Crystal	Symmetry	Case	Method	Remark	Result
Ce$_3$Hg	I4/mmm, No. 139	-	PBEsol	-	N(E) within ~0.2 eV of E$_F$ 3.400 states/eV per atom; mean magnitude of the group velocity on the Fermi surface 1.563 10⁵ m/s; spin polarisation near the Fermi level 23.62 %; largest on-site spin moment 0.353 μB
InPd6Au	P4/mmm	-	PBEsol	-	N(E) within ~0.2 eV of E$_F$ 0.927 states/eV per atom
Ba$_2$RuNbO$_6$	Fm-3m, No. 225	-	LDA	-	N(E) within ~0.2 eV of E$_F$ 0.390 states/eV per atom; spin polarisation near the Fermi level -60.68 %; largest on-site spin moment 0.745 μB
AgCuNiSn	Pmm2, No. 25	uniaxial strain ε = +1.5% along [001]	vdW-DF-C09	-	N(E) within ~0.2 eV of E$_F$ 0.442 states/eV per atom
SiSn	Amm2, No. 38	-	LDA	doubtful	N(E) within ~0.2 eV of E$_F$ 0.110 states/eV per atom
CuInO$_2$	P4mm, No. 99	-	LAK	-	N(E) within ~0.2 eV of E$_F$ 0.357 states/eV per atom; mean magnitude of the group velocity on the Fermi surface 5.005 10⁵ m/s
ReSSe	R3m, No. 160	-	r2SCAN	-	N(E) within ~0.2 eV of E$_F$ 0.668 states/eV per atom; mean magnitude of the group velocity on the Fermi surface 3.642 10⁵ m/s
In4As3N	P-43m	-	LDA	doubtful	N(E) within ~0.2 eV of E$_F$ 0.112 states/eV per atom